| formula | symmetry | case | method | remark | result |
|---|---|---|---|---|---|
| Sn2SiGe3 | Cm | (010) surface, 4.2 Å film, hydrogen-capped | PBEsol+D3(BJ) | - | E_vac − E_CBM 3.19 eV |
| trigonal GaAlP₂ | #156 | (112̄0) surface plane, film 5.8 angstroms in thickness | DFT (LDA) | doubtful: it includes the strain energy of another functional's geometry | E_surf 1.01 J/m^2 |